Bi3SbTe6 in P21/m / r2SCAN with independent particles and HSE06's gap, at long wavelengths / IPA birefringence Δn(0) in the static limit: 0.679 / index of refraction n(λ → ∞) at the independent-particle level: 4.34
CdCN2 in R-3m / HSEsol / total (electronic + ionic) dielectric constant: 11.5
Sr2Ga in #12 / r2SCAN+rVV10 / total magnetic moment per atom: 0.00 μ_B/atom
Fe2Pd5 in #15 / DFT-PBEsol / average current spin polarisation with electron–phonon scattering alone: 97 % / phonon-limited current spin polarization P, maximized over direction: 97 % / abs(mean current spin polarization), e–ph scattering only: 97 % / smallest principal value of the phonon-limited resistivity tensor at 300 K: 4.44 μΩ·cm
alpha-Bi2O2(SeO3) / r2SCAN+rVV10 / ΔHf: -1.26 eV per atom; vs measured: formation enthalpy -959.49 kJ/mol (298.15 K, determinations scatter widely, none recommended, calorimetry)
wurtzite AlN in #186 / DFT-HSE06 / total magnetic moment per atom: 0.00 μ_B/atom
Sm4RhIn in #216, (311) face / DFT-r2SCAN / surface energy per unit area: 1.11 J m⁻²
24R-SiC in R3m / DFT-r2SCAN / D_calc: 3.22 g/cm³ / decomposition energy (negative if stable): -300 meV per atom / cohesive energy per atom: 6.44 eV per atom; vs measured: SiC (4-layer polytype, P63mc): density 3.21 g/cm³ (ceramic, sintered, mixed 4H/6H, powder with 0.6 wt% O); SiC (phase not stated): cohesive energy 1180 kJ/mol